Simulation summary

When Ba1 Hf1 O6 Sn1 Sr1 (Pmmm, #47) ([010] axis strained uniaxially by +0.8%) is calculated with r2SCAN+SOC, the ΔE vs. the undeformed cell is 0.699 meV/atom and the uniaxial stress σ (positive in tension) is 2.008 GPa.